Computed values

Crystal, Symmetry, System, Functional, Result
NbRhIr2, P4/mmm, at the lattice parameters of NbRhCo2, r2SCAN, softest optical mode frequency at q = 0 (negative if unstable) 189.3 1/cm; basal-plane resistivity due to electron-phonon scattering at 300 K 3.935 μΩ cm; c-axis resistivity due to electron-phonon scattering at 300 K 4.258 μΩ cm; dimensionless electron–phonon coupling λ_el-ph 0.174; electron mean free path λ (300 K) 28.96 nm
Ca3In2As4, C2/m, -, HSE06, Ca–neighbour distance averaged over the 5 closest atoms 3.019 Å